a-InGaZnO4 (low density, 5.24 g/cc), O atom (neighbours Ga at 1.84 Å (which has 4 O), Ga at 1.84 Å (4 O), Zn at 2.02 Å (4 O)), undefected host, quenched structure no. 7, broadening width 1 eV, energies corrected to reproduce the experimental peak in ZnO by r2SCAN with half a core hole (remark: such values missed their lab check; a learned potential made the glass) => O K-edge absorption onset at a cross section of 0.25 Mb 532.84 eV, O K-edge XAS centroid (528–548 eV) 538.88 eV, O K-edge XANES peak energy (peak 1 of 2) 536.5 eV, hν at the 2nd of 2 O K-edge absorption maxima 546.2 eV